* amorphous Ga-Zn oxide (Ga:Zn = 1:2), Zn atom (bonded to 4 O; 3.88 Å from the defect) at interstitial H (charge -1; as a hydroxyl; nearest metals Zn at 2.4 Å, Zn at 2.4 Å, Ga at 2.5 Å, Zn at 2.9 Å and Zn at 3.1 Å): r2SCAN (remark: such values missed their lab check; a learned potential made the glass; metals trap two of the electrons, and in HSE06 such forms are almost never as stable as charge +1; includes a lasting rearrangement of the glass) C_Q(⁶⁷Zn) -23.6 MHz, electric-field-gradient (EFG) asymmetry η 0.66
* In-Ga-Zn oxide (amorphous, 2:1:2 metal atomic ratio), Zn atom (bonded to 3 O and 1 H; to 4 O without the defect; 1.78 Å from the defect) at an O vacancy holding two H (charge 0; as two H on metals; the missing O was bonded to 1 In, 1 Ga and 1 Zn; nearest metals Ga at 1.7 Å, Zn at 2.1 Å, In at 2.2 Å, Zn at 3.4 Å and Ga at 3.5 Å): r2SCAN (remark: such values missed their lab check; a learned potential made the glass) C_Q(⁶⁷Zn) -29.4 MHz, electric-field-gradient (EFG) asymmetry η 0.69
* In-Ga-Zn oxide (amorphous, 5:1:3 metal atomic ratio), Zn atom (bonded to 4 O; 3.45 Å from the defect) at an O vacancy (charge +2; the missing O was bonded to 2 In and 2 Zn; nearest metals In at 2.1 Å, Zn at 2.2 Å, In at 2.6 Å, Zn at 2.8 Å and In at 3.4 Å): r2SCAN (remark: such values missed their lab check; a learned potential made the glass) C_Q(⁶⁷Zn) 30.5 MHz, electric-field-gradient (EFG) asymmetry η 0.21
* a-In-Zn-O (cation ratio In:Zn = 1:5), Zn atom (bonded to 4 O; 3.20 Å from the defect) at interstitial H (charge -1; as H on metal; nearest metals In at 1.8 Å, Zn at 1.8 Å, Zn at 2.8 Å, Zn at 2.9 Å and Zn at 3.0 Å): r2SCAN (remark: such values missed their lab check; a learned potential made the glass; usually not the lowest form at this charge) C_Q(⁶⁷Zn) -11.3 MHz, electric-field-gradient (EFG) asymmetry η 0.31
* a-Ga-Zn-O (cation ratio Ga:Zn = 1:5), Zn atom (bonded to 4 O; 3.88 Å from the defect) at an O vacancy (charge 0; the missing O was bonded to 1 Ga and 3 Zn; nearest metals Ga at 1.4 Å, Zn at 1.7 Å, Zn at 2.0 Å, Zn at 2.3 Å and Zn at 3.4 Å): LAK on r2SCAN geometries (remark: such values missed their lab check; a learned potential made the glass) C_Q(⁶⁷Zn) -18.6 MHz
* a-In-Zn-O (cation ratio In:Zn = 1:2), Zn atom (bonded to 5 O; 2.48 Å from the defect) at interstitial H (charge -1; as a hydroxyl; nearest metals Zn at 2.5 Å, In at 2.8 Å, Zn at 2.9 Å, Zn at 3.1 Å and In at 3.1 Å): r2SCAN (remark: such values missed their lab check; a learned potential made the glass; it may ionize in a larger cell; metals trap two of the electrons, and in HSE06 such forms are almost never as stable as charge +1) C_Q(⁶⁷Zn) 10.4 MHz, electric-field-gradient (EFG) asymmetry η 0.80
* In-Ga-Zn oxide (amorphous, 1:3:6 metal atomic ratio), Zn atom (bonded to 4 O; 2.55 Å from the defect) at interstitial H (charge +1; as a hydroxyl; nearest metals Ga at 2.5 Å, Zn at 2.6 Å, In at 3.0 Å, Zn at 3.0 Å and Zn at 3.1 Å): r2SCAN (remark: such values missed their lab check; a learned potential made the glass; the sign means little, as η is near 1) C_Q(⁶⁷Zn) -19.0 MHz, electric-field-gradient (EFG) asymmetry η 0.90
* a-Ga-Zn-O (cation ratio Ga:Zn = 2:1), Zn atom (bonded to 4 O; 3.99 Å from the defect) at interstitial H (charge -1; as H on metal; nearest metals Ga at 1.6 Å, Ga at 2.5 Å, Ga at 2.9 Å, Ga at 3.0 Å and Ga at 3.2 Å): LAK on r2SCAN geometries (remark: such values missed their lab check; a learned potential made the glass; usually not the lowest form at this charge) C_Q(⁶⁷Zn) 26.9 MHz